Calculated properties

crystal  symmetry  system  functional  remark  result
ZrTi3Se8  -  neutral Se vacancy (next to 2 Ti and 1 Zr) in a sheet, 36-atom cell, from the pure elements  DFT-r2SCAN  -  defect formation energy 1.80 eV
CaAu6Zn6  P6/mmm  neutral H at an interstitial site (H(i)), 39-atom cell  DFT-PBEsol  -  density of states within about 0.4 eV of the Fermi level 0.303 states/eV per atom
BaCu2GaS4  I-42m  neutral Ga antisite on the S site (Ga(S)), 32-atom cell  DFT-r2SCAN  -  density of states within about 0.4 eV of the Fermi level 0.297 states/eV per atom
Te5S  P1  -  r2SCAN+D3(BJ)  -  shear modulus (Hill average) 11.38 GPa; Young's modulus (Hill average) 28.55 GPa; Poisson's ratio (Hill average) 0.254
FrNbF6  R-3  (11-20) surface, 4.1 Å film  DFT-HSE06  -  computed smallest direct gap 7.646 eV
ScTi3In3(0001)  P63/m  11.7 Å film  MS0  doubtful: it includes the strain energy of another functional's geometry  surface energy 1.29 J/m2
La6NO5(010)  C2/m  16.3 Å film  DFT-PBEsol  -  surface energy 1.32 J/m2
Y2AgSn  P4/mmm  substitutional Au impurity at the Ag site (Au(Ag)), 1 in 8  DFT-r2SCAN  -  lattice constant a 5.106 Å; lattice constant c 3.882 Å; mean distance from the doped site to its 14 nearest neighbours 3.425 Å; change in volume per atom 0.029 %
GdScSb(100)  P4/nmm  8.6 Å film  DFT-PBEsol  -  surface energy 1.22 J/m2
Zr3Nb2N5  C2/m  -  DFT-r2SCAN  -  shortest distance between two atoms 2.203 Å
CaNi4Sn6(001)  I-42m  9.4 Å film  optB88-vdW  -  density of states within about 0.2 eV of the Fermi level 0.523 states/eV per atom
PtAs  P-3m1  neutral vacant As site (Va(As)), 36-atom cell, As-rich  DFT-HSE06  doubtful: it includes the strain energy of another functional's geometry  defect formation energy 3.17 eV
W2SSe3  P3m1  Cr substituting for W (site 4 of 4), 1 in 12  DFT-HSE06  -  computed widest gap near the Fermi level 1.243 eV; computed gap between filled and empty levels 1.243 eV
Ca2NiCu(11-20)  R3m  6.1 Å film  MACE-MPA-0 (machine-learned potential)  -  surface energy 0.70 J/m2
Be2Hf(11-20)  P6/mmm  5.7 Å film  DFT-PBEsol  -  density of states within about 0.2 eV of the Fermi level 0.901 states/eV per atom
Ca3Y3As2PS3  Cm  -  HISS  doubtful  mean electron mass 0.31 m_e
TiNi2Al5(100)  I4/mmm  7.8 Å film  PET-OMat-S (machine-learned potential)  -  surface energy 1.67 J/m2
Ni6In2C(111)  Fm-3m  4.3 Å film  r2SCAN+rVV10  -  work function 4.98 eV
CaMg2Cu4  -  thin film exposing the (100) face, about 13 Å thick (on the ordered crystal's own axes), with Li for the outermost Cu  DFT-PBEsol  -  mean distance to the nearest neighbour 2.593 Å; height between the outermost atoms 13.14 Å; distance from a replaced site to the nearest atom of the rest of the film 2.751 Å
FeCoTe4  P2/m  2D form, 1 layer  r2SCAN+rVV10  -  mean distance to the nearest neighbour 2.553 Å; height between the outermost atoms 3.021 Å; lattice constant a 3.624 Å; lattice constant b 6.317 Å
LaSnO  P4/nmm  -  HSEsol  -  computed band gap 0.00 eV
Y2TiPt3Al4  P-4m2  -  r2SCAN+SOC  -  density of states within about 0.4 eV of the Fermi level 0.629 states/eV per atom
Ta5Mo  P4/mmm  -  v2-sregTM  -  computed band gap 0.00 eV
BaCuSeF  P4/nmm  -  vdW-DF2  doubtful: it includes the strain energy of another functional's geometry  energy of formation -2.16 eV/atom
In2GaAs3  Pm  substitutional S impurity at the As site (S(As)) (site 3 of 6), 1 in 12  DFT-HSE06  doubtful: it includes the strain energy of another functional's geometry  substitution energy 0.29 eV
KAg2SbSe4  I-42m  -  DFT-HSE06  -  computed band gap 1.08 eV
HgAlSCl(11-20)  P3m1  3.6 Å film  DFT-r2SCAN  -  surface energy 0.19 J/m2
ZrNiCuAl  F-43m  -  mTASK  -  density of states within about 0.2 eV of the Fermi level 0.380 states/eV per atom; mean Fermi velocity 4.346 10⁵ m/s
Cs2PdTe2  Immm  (010) surface, 8.2 Å film  DFT (LDA)  -  electron affinity 2.65 eV
Ti5IrGa2  I4/mmm  (100) surface, 11.3 Å film  DFT-r2SCAN  -  mean distance to the nearest neighbour 2.651 Å; distance between the film's outermost nuclei 9.731 Å; shortest distance between two atoms 2.495 Å
Hf10Ge7  P-31m  neutral vacant Hf site (Va(Hf)) (site 3 of 3), 34-atom cell  DFT-PBEsol  -  density of states within about 0.4 eV of the Fermi level 0.576 states/eV per atom
RbGeF2Cl  P21/m  substitutional Te impurity at the Cl site (Te(Cl)), 1 in 6  DFT-HSE06  -  computed widest gap near the Fermi level 2.545 eV; computed gap between filled and empty levels 0.000 eV